DFT results

Formula	Symmetry	Case	Theory	Remark	Result
Li8SnGeO8	Amm2, #38	-	HSE06	-	a-axis lattice constant 6.193 Å; cell length b 7.952 Å; length of lattice vector c 7.314 Å; density ρ 3.457 g/cm3; average nearest-neighbor distance ⟨d_NN⟩ 1.883 Å
C8H6F3NO	P-1, #2	-	r²SCAN+D3(BJ)	-	a-axis lattice constant 4.948 Å; cell length b 6.967 Å; density ρ 1.709 g/cm3; average nearest-neighbor distance ⟨d_NN⟩ 1.177 Å; shortest F–X distance (X in the first shell) 1.344 Å; longest F bond length in the first coordination shell 1.355 Å
Cd3Pb4S3Se4	R3m, #160	-	PBEsol	-	cell volume per atom 24.5 Å³/atom
BaSrSc4O8	P-31m, #162	-	SG4	-	polycrystalline shear modulus in the Voigt-Reuss-Hill approximation 15.84 GPa; Young's modulus (Voigt–Reuss–Hill average) 44.68 GPa; C11 115.1 GPa; C12 104.9 GPa; C13 53.67 GPa
C2Cl4N3P	Cmcm, #63	at p = 6 GPa	GW (G0W0 from HSE06)	-	theoretical direct gap E_g,dir 5.780 eV
ordered Ga0.2Al0.8N	I4/m, #87	uniaxial strain ∥ [100]: -1.5%	mBJ	-	CBM effective mass 0.43 m_0
Mg4In4Ga	Cm, #8	-	r2SCAN	-	cell volume per atom 22.5 Å³/atom
FeWO4Cl	Pmmn, #59	ferromagnetic alignment	rev-vdW-DF2	-	theoretical band-gap energy 0.50 eV
HfTi2Pt4Sb4	Ama2, #40	-	MS2	doubtful: it includes the strain energy of another functional's geometry	formation energy per atom -0.82 eV per atom
BaSiP2O8	C2/m, #12	(001) plane strained biaxially by -2.4%	r2SCAN	doubtful: two programs disagree under PBEsol	energy relative to the unstrained structure 13.98 meV atom⁻¹
ordered HfSi1.25Ge0.75	Cm, #8	-	r2SCAN	-	formation energy per atom -0.51 eV per atom
Cu2HgGeSeS2Te	Cm, #8	-	r2SCAN	-	Θ_D (elastic) 234.2 K